- Cu at the Σ5 (210)[001] symmetric tilt grain boundary in fcc Rh, 1.24 at/nm² of solute: r2SCAN (remark: this method missed its lab check) segregation energy at the most stable site, relative to the most stable site in bulk Rh (negative = bound) -0.21 eV